Computed values

ordered Si0.5Ge0.5 (space group Ama2, orthorhombic), +4.5% shear strain between [001] and [010]
functional: GFN1-xTB (tight binding)
frequency of the lowest Γ-point optical mode (negative values denote imaginary frequencies): 58.41 cm⁻¹